Y3GaS6 in Cmc21, orthorhombic, gallium-on-sulfur antisite defect (Ga_S), site 4a at 0 0.46 0.77, in the growth that favours it most | r²SCAN with HSE06 band edges (remark: further charges may be stable) | E_f(q = -3, EF = E_VBM) 12.06 eV
CaIrxPt1−xO3 (x = 0.25) in Cmcm, orthorhombic, random substitutional alloy | r2SCAN | E_form -1.82 eV per atom
tetragonal YNbO4 in I41/a, (112) surface, ending in O over 2 O | r2SCAN | energy of occupied surface states above the valence band maximum 0.31 eV | directionally averaged tensile surface stress 1.2 N/m
Ag4CuF5(100) in I4/m, tetragonal, top layer F, then Ag | r2SCAN | work function φ 6.15 eV